Computed values

1. isolated neutral B–Tl atom pair, lowest electronic state found, head-on collision, by centre-of-mass energy: scalar-relativistic Hartree-Fock (remark: not checked against measurements; lacks spin-orbit coupling, which matters here) turning-point distance for a collision energy of 1 eV 1.819 Å, turning-point distance for a collision energy of 3 eV 1.665 Å, turning-point distance for a collision energy of 10 eV 1.415 Å, turning-point distance for a collision energy of 30 eV 1.147 Å, turning-point distance for a collision energy of 100 eV 0.869 Å
2. pristine Ru(0001), surface Ru atom (bonded to H and 9 Ru, and to B of the adsorbate; 0.1 Å above the adsorbate-free surface's top heavy atom; one of 3 alike) beside reacted B2H6 (split into B2H5 (on Ru) and H (on Ru)), coverage 0.99 per nm²: r2SCAN ΔSCF on r2SCAN+rVV10 geometries (remark: its lab check passed, but had no case like this; other products may be lower) Ru 3d5/2 binding energy (referenced to the Fermi level, calibrated to one measured line) 279.81 eV, ΔEB(Ru 3d5/2) relative to the substrate line -0.18 eV, initial-state contribution to the substrate-referenced ruthenium 3d5/2 binding-energy shift -0.19 eV, Ru 3d5/2 final-state shift vs. the substrate line 0.01 eV
3. substitutional F at the O site in an amorphous SiO2 stack between TiN(001) electrodes with 1.7 extra O/nm², 2.0 Å from the electrode's outer plane at interface 1, at a site bonded to 2 Si + 1 Ti, 8.6×10¹³ per cm²: GGA-PBEsol (remark: one site in one model; only its sign was checked against measurements) ΔΦB,n (> 0 when the effective work function increases) 0.13 eV
4. gaseous Mo(NH2)4, name: tetraamidomolybdenum: B2GP-PLYP-D3(BJ)//ωB97X-D3(BJ) (remark: not checked against measurements; a ground state's spin is unsure) electron affinity (adiabatic) 0.02 eV, vertical detachment energy of the anion 0.67 eV
5. a single Mo adatom on bare TiN(111), ending in Ti, unreacted with the surface: GGA-PBEsol (remark: the same calculation in r2SCAN+rVV10 missed its lab check; includes a change of the slab's own moment; the program warned about an electronic state; the slab's magnetism may be an artefact) adatom binding energy Eb, free-atom reference (positive = bound) 5.06 eV
6. Co(0001) + 7.1 Cl nm⁻² (terrace), etch step *CoCl + *Cl → CoCl2(g) (the Co is an adatom, and takes Cl from the terrace), 0.84 nm² cell: transition-state theory on rev-vdW-DF2//r2SCAN+rVV10 (remark: not checked against measurements; the products lie above the transition state) log10 of the rate constant of the barrier-crossing step at 25 °C, with k in s⁻¹ 10.9, log10 of the rate constant of the barrier-crossing step at 250 °C, with k in s⁻¹ 11.5, log10 of the rate constant of the barrier-crossing step at 600 °C, with k in s⁻¹ 11.8
7. Hf0.5Zr0.5O2 in the tetragonal P42/nmc structure with Er replacing 6.25% of the cations, charge-balanced by vacancies on 1.56% of the O sites, stress-free, one quasi-random Hf15Zr15Er2O63 cell: LDA (remark: the same calculation in r2SCAN+rVV10 missed its lab check) energy relative to the polar orthorhombic Pca2_1 phase 2.7 meV per formula unit
8. clean 2×1-reconstructed Si(001) surface with one Ga atom at the nearest like surface site to which the reaction site is not bonded, reaction SiH3CH3(g) → SiH2CH3* + H* (dissociative adsorption) at the two atoms of one dimer (bare Si and bare Si), 2.36 nm² cell: r2SCAN+rVV10 (remark: not checked against measurements) adsorption energy before reaction (negative if bound) -0.50 eV, energy change on going from the separated reactants to the product -2.39 eV